DFT results

Formula; Symmetry; Case; Functional; Result
ordered In0.5Ga0.5N; R3m, rhombohedral; -; MACE-MPA-0 (machine-learned potential); lowest zone-centre optic mode frequency (negative when imaginary) 92.11 cm^-1
SnSi2Ge3; Imm2; +1% uniaxial strain along [001]; r2SCAN; lowest zone-centre optic mode frequency (negative when imaginary) 73.73 cm^-1
Al3InZn2O8; R-3m, rhombohedral; -; PBEsol; "lowest zone-centre optic mode frequency (negative when imaginary) 134.4 cm^-1; mean clamped-ion dielectric constant 3.777; n∞ (orientational average) 1.943; optical anisotropy Δn (ne − no) 0.086"
Sb2Te3; R-3m, rhombohedral; -4.5% equibiaxial strain in (0001); PBE+D3(BJ); lowest zone-centre optic mode frequency (negative when imaginary) 50.84 cm^-1